Calculated properties

| compound | case | functional | remark | lower limit of log10 of the uptake rate on Ir(111) over that on Si3N4 (250 °C) | lower limit of log10 of the uptake rate on Ir(111) over that on Si3N4 (400 °C) | lower limit of log10 of the uptake rate on Ir(111) over that on Si3N4 (550 °C) | upper limit of log10 of the uptake rate on Ir(111) over that on Si3N4 (250 °C) | upper limit of log10 of the uptake rate on Ir(111) over that on Si3N4 (400 °C) | upper limit of log10 of the uptake rate on Ir(111) over that on Si3N4 (550 °C) |
|---|---|---|---|---|---|---|---|---|---|
| adsorbate-free Ir(111) against non-crystalline Si₃N₄ with 4.3 NH₂ and 4.3 NH per square nanometre | initial uptake of MoF6 with no inhibitor, precursor partial pressure 10 Pa | transition-state theory on r²SCAN+rVV10 (no better than guessing on published processes) | this method missed its lab check on sticking probabilities; first steps on ideal surfaces, not a film's selectivity; one patch of a glass that a learned potential made; the limits are for a further step that takes 1 s or no time; the slab has a lower form; this approach missed its lab check on selectivity; uptake on Ir(111) is rough | -9.4 | -10.1 | -10.3 | 0.2 | 1.0 | 1.5 |